First-principles data

DFT-r2SCAN gives Hf₁₅PbO₃₂ (space group No. 1) an incompressibility of 197 GPa.
DFT-r2SCAN predicts that the (110) facet of ordered Mg₀.₄Zn₀.₆O (space group No. 33) has a surface energy σ of 1.26 J m-2.